Simulation summary

BaY2Ag3 (P4/mmm, tetragonal), (110) facet, 7.9 Å film / DFT-HSE06 (remark: doubtful: it includes the strain energy of another functional's geometry) / surface energy: 0.8 J/m²
Nb2VMo (Fm-3m, cubic), (110) facet, 6.7 Å film / DFT-HSE06 (remark: doubtful: it includes the strain energy of another functional's geometry) / surface energy: 2.7 J/m²